Computed values

1. wurtzite ZnO (P63mc), Ag on Zn's site next to Li on Zn's site, charge -1, spin 1/2, about Cs symmetry, nucleus: Zn with 4 O at 1.92 to 1.98 Å, 3.21 Å from the atom with the most spin, mean of 2 alike: r²SCAN on HSE06 geometries (remark: the isotropic part lacks core polarization) isotropic ⁶⁷Zn hyperfine coupling a -7.73 MHz, axial ⁶⁷Zn hyperfine coupling b (A∥ = a + 2b) -0.76 MHz